Compound & Space group & Case & Functional & Remark & Result \\
\hline
monoclinic SiSe2 & P2_1/c, #14 & electrons as charge carriers & HSE06 with spin–orbit coupling & - & peak thermoelectric power factor per relaxation time at 300 K 8.2 ×10¹⁰ W/(m K² s); peak thermoelectric power factor per relaxation time at 600 K 18 ×10¹⁰ W/(m K² s); peak thermoelectric power factor per relaxation time at 900 K 27 ×10¹⁰ W/(m K² s) \\
CaBi2SnO6 & R3 & electrons & r²SCAN with spin–orbit coupling & - & peak thermoelectric power factor per relaxation time at 300 K 11 ×10¹⁰ W/(m K² s); peak thermoelectric power factor per relaxation time at 600 K 19 ×10¹⁰ W/(m K² s); peak thermoelectric power factor per relaxation time at 900 K 23 ×10¹⁰ W/(m K² s) \\
Ge2SeS3 & Cm & electrons & HSE06 with spin–orbit coupling & - & maximum S²σ/τ at 300 K for abs(S) ≥ 100 μV/K 3.1 ×10¹⁰ W/(m K² s); maximum S²σ/τ at 600 K for abs(S) ≥ 100 μV/K 8.6 ×10¹⁰ W/(m K² s); maximum S²σ/τ at 900 K for abs(S) ≥ 100 μV/K 23 ×10¹⁰ W/(m K² s) \\
orthorhombic TaAgS3 & Cmcm, #63 & p-type conduction & r²SCAN with spin–orbit coupling & The undoped crystal's own electrons and holes change the coefficient by 10 μV/K or more up to 10¹⁹ per cm³ at 300 K, up to 10²⁰ at 600 K and up to 10²⁰ at 900 K, and the second set's often at heavier doping and lower temperature too. Those values hang on the gap, and on giving electrons and holes the same relaxation time. r2SCAN usually makes a gap too narrow. HSE06 gives these bands a gap of 0.41 eV & peak thermoelectric power factor per relaxation time at 300 K 4.0 ×10¹⁰ W/(m K² s); peak thermoelectric power factor per relaxation time at 600 K 10 ×10¹⁰ W/(m K² s); peak thermoelectric power factor per relaxation time at 900 K 20 ×10¹⁰ W/(m K² s) \\
trigonal Mg2YbSb2 & P-3m1, #164 & p-type conduction & HSE06 with spin–orbit coupling & - & peak thermoelectric power factor per relaxation time at 300 K 2.3 ×10¹⁰ W/(m K² s); peak thermoelectric power factor per relaxation time at 600 K 6.7 ×10¹⁰ W/(m K² s); peak thermoelectric power factor per relaxation time at 900 K 10 ×10¹⁰ W/(m K² s) \\
orthorhombic La3SiN4F & Pnma, #62 & electrons as charge carriers & HSE06 with spin–orbit coupling & - & maximum S²σ/τ at 300 K for abs(S) ≥ 100 μV/K 4.4 ×10¹⁰ W/(m K² s) \\
tetragonal CuAg2PSe4 & I-4, #82 & electrons as charge carriers & r²SCAN with spin–orbit coupling & The undoped crystal's own electrons and holes change the coefficient by 10 μV/K or more up to 10¹⁸ per cm³ at 900 K, and the second set's often at heavier doping and lower temperature too. Those values hang on the gap, and on giving electrons and holes the same relaxation time. r2SCAN usually makes a gap too narrow. HSE06 gives these bands a gap of 1.22 eV & peak thermoelectric power factor per relaxation time at 300 K 3.4 ×10¹⁰ W/(m K² s); peak thermoelectric power factor per relaxation time at 600 K 12 ×10¹⁰ W/(m K² s); peak thermoelectric power factor per relaxation time at 900 K 23 ×10¹⁰ W/(m K² s) \\
TmAgTe2 & P-421m & holes & r²SCAN with spin–orbit coupling & The undoped crystal's own electrons and holes change the coefficient by 10 μV/K or more up to 10¹⁸ per cm³ at 900 K, and the second set's often at heavier doping and lower temperature too. Those values hang on the gap, and on giving electrons and holes the same relaxation time. r2SCAN usually makes a gap too narrow. In the DFT code and without spin-orbit coupling, HSE06 gives these bands a gap of 1.40 eV & maximum S²σ/τ at 300 K for abs(S) ≥ 100 μV/K 5.3 ×10¹⁰ W/(m K² s); maximum S²σ/τ at 600 K for abs(S) ≥ 100 μV/K 19 ×10¹⁰ W/(m K² s) \\
SrGaAlTe4 & P4/nbm & electrons & r²SCAN with spin–orbit coupling & - & maximum S²σ/τ at 300 K for abs(S) ≥ 100 μV/K 2.1 ×10¹⁰ W/(m K² s); maximum S²σ/τ at 600 K for abs(S) ≥ 100 μV/K 5.8 ×10¹⁰ W/(m K² s); maximum S²σ/τ at 900 K for abs(S) ≥ 100 μV/K 16 ×10¹⁰ W/(m K² s) \\
cubic Ba4NaB3N6 & Im-3m, #229 & p-type conduction & r²SCAN with spin–orbit coupling & - & peak thermoelectric power factor per relaxation time at 300 K 22 ×10¹⁰ W/(m K² s); peak thermoelectric power factor per relaxation time at 600 K 62 ×10¹⁰ W/(m K² s); peak thermoelectric power factor per relaxation time at 900 K 93 ×10¹⁰ W/(m K² s) \\
triclinic Mo2Ag2O7 & P-1, #2 & p-type conduction & HSE06 with spin–orbit coupling & - & peak thermoelectric power factor per relaxation time at 300 K 8.1 ×10¹⁰ W/(m K² s); peak thermoelectric power factor per relaxation time at 600 K 14 ×10¹⁰ W/(m K² s); peak thermoelectric power factor per relaxation time at 900 K 17 ×10¹⁰ W/(m K² s) \\
orthorhombic MgSiAsP & I2_12_12_1, #24 & electrons as charge carriers & r²SCAN with spin–orbit coupling & - & peak thermoelectric power factor per relaxation time at 300 K 5.0 ×10¹⁰ W/(m K² s); peak thermoelectric power factor per relaxation time at 600 K 17 ×10¹⁰ W/(m K² s); peak thermoelectric power factor per relaxation time at 900 K 36 ×10¹⁰ W/(m K² s) \\
monoclinic ZrPbTl2S4 & C2/c, #15 & p-type conduction & HSE06 with spin–orbit coupling & - & peak thermoelectric power factor per relaxation time at 300 K 3.9 ×10¹⁰ W/(m K² s); peak thermoelectric power factor per relaxation time at 600 K 11 ×10¹⁰ W/(m K² s); peak thermoelectric power factor per relaxation time at 900 K 22 ×10¹⁰ W/(m K² s) \\
monoclinic V2PbO6 & C2/m, #12 & p-type conduction & HSE06 with spin–orbit coupling & - & peak thermoelectric power factor per relaxation time at 300 K 9.5 ×10¹⁰ W/(m K² s); peak thermoelectric power factor per relaxation time at 600 K 17 ×10¹⁰ W/(m K² s); peak thermoelectric power factor per relaxation time at 900 K 22 ×10¹⁰ W/(m K² s) \\
orthorhombic ordered Cd0.2Zn0.8Se0.8S0.2 & Imm2, #44 & electrons as charge carriers & r²SCAN with spin–orbit coupling & - & peak thermoelectric power factor per relaxation time at 300 K 1.4 ×10¹⁰ W/(m K² s); peak thermoelectric power factor per relaxation time at 600 K 4.0 ×10¹⁰ W/(m K² s); peak thermoelectric power factor per relaxation time at 900 K 7.1 ×10¹⁰ W/(m K² s) \\
orthorhombic In2SrO4 & Pnma, #62 & electrons as charge carriers & HSE06 with spin–orbit coupling & - & peak thermoelectric power factor per relaxation time at 300 K 2.2 ×10¹⁰ W/(m K² s); peak thermoelectric power factor per relaxation time at 600 K 6.0 ×10¹⁰ W/(m K² s); peak thermoelectric power factor per relaxation time at 900 K 11 ×10¹⁰ W/(m K² s) \\